Computed values

compound, system, functional, remark, result
O vacancy with added H near the interface of SiO2 on the polar faces of GaN, "Ga-face (0001) GaN/a-SiO2 interface 1, 2.5 Å into the SiO2", DFT-r2SCAN, one site in one model; a metastable level in HSE06; the passivant doesn't stay bonded at the defect; the same calculation in HSE06 missed its lab check, transition level above valence band of GaN (0/-1) 1.56 eV
F on N's site with added H near the interface of Si3N4 on the polar faces of GaN, "distance from interface 1 3.2 Å, within GaN, (0001) Ga-face in contact with Si3N4", TASK, one site in one model; a metastable level in HSE06; its depth differs with its charge; the same calculation in HSE06 missed its lab check, transition level above valence band of GaN (+3/+2) 2.06 eV